{"formula": "monoclinic Co7GeB16O32", "sg": "C2, monoclinic", "xc": "r²SCAN+U", "largest atomic moment [μB]": 2.64, "magnetisation [T]": 0.08, "lead of parallel spins over the best other order [meV per magnetic atom]": -4}
{"formula": "Ag24MnP24S23", "sg": "P1", "xc": "r²SCAN", "remark": "the magnetic order is undecided", "largest atomic moment [μB]": 4.10, "magnetisation [T]": 0.04, "lead of parallel spins over the best other order [meV per magnetic atom]": 0.0}
{"formula": "tetragonal WCr2", "sg": "I4/mmm, tetragonal", "xc": "r²SCAN", "largest atomic moment [μB]": 1.60, "magnetisation [T]": 0.00, "size of the spin polarisation at Fermi level [%]": 0.00, "lead of parallel spins over the best other order [meV per magnetic atom]": -75}
{"formula": "Ba5V5O14", "sg": "P-3m1", "xc": "r²SCAN+U", "remark": "the magnetic order is undecided", "largest atomic moment [μB]": 1.81, "magnetisation [T]": 0.23, "lead of parallel spins over the best other order [meV per magnetic atom]": 0.0}
{"formula": "Bi2VO5", "sg": "Ama2", "xc": "r²SCAN+rVV10", "largest atomic moment [μB]": 0.67, "magnetisation [T]": 0.04, "lead of parallel spins over the best other order [meV per magnetic atom]": -6}
{"formula": "tetragonal MgZr2Cu", "sg": "P4/mmm, tetragonal", "xc": "r²SCAN", "largest atomic moment [μB]": 0.50, "magnetisation [T]": 0.00, "size of the spin polarisation at Fermi level [%]": 0.00, "lead of parallel spins over the best other order [meV per magnetic atom]": -12}
{"formula": "ilmenite-type NiMnO3", "sg": "R-3", "xc": "r²SCAN+U", "largest atomic moment [μB]": 2.57, "magnetisation [T]": 0.25, "lead of parallel spins over the best other order [meV per magnetic atom]": -62, "experiment": "ordered moment 2.2 μB (for Mn, neutron diffraction), saturation magnetisation 0.126 T (ilmenite, 298 K)"}
{"formula": "LaMnN2", "sg": "Pmmn", "xc": "r²SCAN", "largest atomic moment [μB]": 2.94, "magnetisation [T]": 0.00, "lead of parallel spins over the best other order [meV per magnetic atom]": -193}
{"formula": "tetragonal yttrium chromate(V) (YCrO4)", "sg": "I41/a, tetragonal", "xc": "r²SCAN", "remark": "the magnetic order is undecided", "largest atomic moment [μB]": 0.78, "magnetisation [T]": 0.17, "lead of parallel spins over the best other order [meV per magnetic atom]": 1}
{"formula": "cubic Tb16FeP15", "sg": "Im-3m, cubic", "xc": "r²SCAN", "remark": "4f moments left out; the magnetic order is undecided", "largest atomic moment [μB]": 2.84, "magnetisation [T]": 0.04, "size of the spin polarisation at Fermi level [%]": 9}
{"formula": "monoclinic WGa15Ge4Sb8Te4", "sg": "Cm, monoclinic", "xc": "r²SCAN+rVV10", "largest atomic moment [μB]": 1.43, "magnetisation [T]": 0.00, "lead of parallel spins over the best other order [meV per magnetic atom]": -14}
{"formula": "In8GaSi7O28", "sg": "Cm", "xc": "B3LYP", "remark": "the magnetic order is undecided", "largest atomic moment [μB]": 0.41, "magnetisation [T]": 0.02}
{"formula": "cubic Y3Ga", "sg": "Pm-3m, cubic", "xc": "r²SCAN", "largest atomic moment [μB]": 0.38, "magnetisation [T]": 0.18, "size of the spin polarisation at Fermi level [%]": 43, "lead of parallel spins over the best other order [meV per magnetic atom]": 13}
{"formula": "tetragonal Ti3Co5B2", "sg": "P4/mbm, tetragonal", "xc": "r²SCAN", "largest atomic moment [μB]": 0.97, "magnetisation [T]": 0.00, "size of the spin polarisation at Fermi level [%]": 0.00, "lead of parallel spins over the best other order [meV per magnetic atom]": -8}
{"formula": "rhombohedral Hf2AuAl3", "sg": "R-3m, rhombohedral", "xc": "r²SCAN", "largest atomic moment [μB]": 0.21, "magnetisation [T]": 0.07, "size of the spin polarisation at Fermi level [%]": 2, "lead of parallel spins over the best other order [meV per magnetic atom]": 6}
{"formula": "Ni3Pd2", "sg": "R-3m", "xc": "r²SCAN", "remark": "the magnetic order is undecided", "largest atomic moment [μB]": 1.02, "magnetisation [T]": 0.00, "size of the spin polarisation at Fermi level [%]": 0.00, "lead of parallel spins over the best other order [meV per magnetic atom]": -2}
{"formula": "CrSiS3", "sg": "R-3", "xc": "r²SCAN+rVV10", "largest atomic moment [μB]": 2.76, "magnetisation [T]": 0.00, "lead of parallel spins over the best other order [meV per magnetic atom]": -32}
{"formula": "triclinic Ba7RhTi20O36", "sg": "P1, triclinic", "xc": "r²SCAN+U", "largest atomic moment [μB]": 1.47, "magnetisation [T]": 0.04, "lead of parallel spins over the best other order [meV per magnetic atom]": -49}
{"formula": "tetragonal Fe5Al2Si", "sg": "I4/mmm, tetragonal", "xc": "r²SCAN", "largest atomic moment [μB]": 2.60, "magnetisation [T]": 0.00, "size of the spin polarisation at Fermi level [%]": 0.00, "lead of parallel spins over the best other order [meV per magnetic atom]": -31}
{"formula": "tetragonal FeCo5Ga2", "sg": "I4/mmm, tetragonal", "xc": "r²SCAN", "largest atomic moment [μB]": 3.04, "magnetisation [T]": 1.37, "size of the spin polarisation at Fermi level [%]": 17, "lead of parallel spins over the best other order [meV per magnetic atom]": 22}
{"formula": "tetragonal Mn4OF6", "sg": "P42/nmc, tetragonal", "xc": "r²SCAN+U", "largest atomic moment [μB]": 4.18, "magnetisation [T]": 0.00, "lead of parallel spins over the best other order [meV per magnetic atom]": -25}
{"formula": "rhombohedral Sc6IrO12", "sg": "R-3, rhombohedral", "xc": "r²SCAN", "largest atomic moment [μB]": 1.18, "magnetisation [T]": 0.00, "lead of parallel spins over the best other order [meV per magnetic atom]": -4}
{"formula": "tetragonal Sr2MnHfO6", "sg": "I4/m, tetragonal", "xc": "r²SCAN", "largest atomic moment [μB]": 2.47, "magnetisation [T]": 0.00, "lead of parallel spins over the best other order [meV per magnetic atom]": -18}
{"formula": "orthorhombic gadolinium tritelluride (GdTe3)", "sg": "Cmcm, orthorhombic", "xc": "r²SCAN", "largest atomic moment [μB]": 7.07, "magnetisation [T]": 0.00, "size of the spin polarisation at Fermi level [%]": 0.00}
{"formula": "Mn4RuGe3", "sg": "P-31m", "xc": "r²SCAN", "largest atomic moment [μB]": 3.57, "magnetisation [T]": 1.43, "size of the spin polarisation at Fermi level [%]": 13, "lead of parallel spins over the best other order [meV per magnetic atom]": 17}
{"formula": "tetragonal Fe5GeB2", "sg": "I4/mcm, tetragonal", "xc": "r²SCAN", "largest atomic moment [μB]": 2.63, "magnetisation [T]": 1.66, "size of the spin polarisation at Fermi level [%]": 44, "lead of parallel spins over the best other order [meV per magnetic atom]": 23}
{"formula": "trigonal BaVTeO6", "sg": "P-31c, trigonal", "xc": "r²SCAN", "largest atomic moment [μB]": 0.77, "magnetisation [T]": 0.00, "lead of parallel spins over the best other order [meV per magnetic atom]": -10}
{"formula": "CaLaFeMoO6", "sg": "P21", "xc": "r²SCAN+U", "largest atomic moment [μB]": 3.92, "magnetisation [T]": 0.29, "lead of parallel spins over the best other order [meV per magnetic atom]": -105}
{"formula": "tetragonal SrLa2Fe6Si6", "sg": "I4/mmm, tetragonal", "xc": "r²SCAN", "largest atomic moment [μB]": 2.44, "magnetisation [T]": 0.00, "size of the spin polarisation at Fermi level [%]": 0.00, "lead of parallel spins over the best other order [meV per magnetic atom]": -17}
{"formula": "NaYNiWO6", "sg": "P21", "xc": "r²SCAN", "largest atomic moment [μB]": 1.64, "magnetisation [T]": 0.00, "lead of parallel spins over the best other order [meV per magnetic atom]": -9}
{"formula": "orthorhombic BaCu3O4", "sg": "Cmmm, orthorhombic", "xc": "r²SCAN", "largest atomic moment [μB]": 0.57, "magnetisation [T]": 0.00}
{"formula": "rhombohedral Al31TaO48", "sg": "R3, rhombohedral", "xc": "r²SCAN", "remark": "the magnetic order is undecided", "largest atomic moment [μB]": 0.78, "magnetisation [T]": 0.03, "lead of parallel spins over the best other order [meV per magnetic atom]": 0.0}